Calculated properties

Compound & System & Method & Remark & Ionic polarization from formal charges [μC/cm²] \\
\hline
anatase polymorph of TiO$_2$ with 1 Er and 1 Ta incorporated substitutionally at Ti sites for every 8 formula units & lowest arrangement found, stress-free, space group P1, the ideal anatase cell's axes a ≤ b & r²SCAN+rVV10 & not checked against measurements; the cell is polar, so this may be a frozen ferroelectric's response; includes local shifts around the defects & 4.4 \\
rutile TiO2 with 1 Al for Ti and 1 Ta for Ti in 8 formula units & lowest arrangement found, (001) film at +2% biaxial strain, space group Cm, the ideal rutile cell's axes a ≤ b & PBEsol & not checked against measurements; the cell is polar, so this may be a frozen ferroelectric's response; undoped rutile TiO2 comes out much too soft; includes local shifts around the defects & 6.4 \\